[harmonic transition-state theory on rev-vdW-DF2] the reaction Ir(CH2CHCH2)(CO)3* + O* → Ir(CH2CHCH2)(CO)2* + CO2* on Ir(211) precovered with 7.7 O per nm², 1.82 nm² cell (remark: this method missed its lab check on clean surfaces' barriers; an adsorbed state may be short-lived; it may split as it lands; the barrier may be too high, as the path starts above the reactants' lowest state; a lower path, on which other bonds change too, may exist; may be too fast, as any rise to the separated fragments isn't counted): log10 of the forward rate constant in s⁻¹ at 200 °C, per site at unit coverages = 0.8, log10 of the forward rate constant in s⁻¹ at 300 °C, per site at unit coverages = 2.7, log10 of the forward rate constant in s⁻¹ at 400 °C, per site at unit coverages = 4.1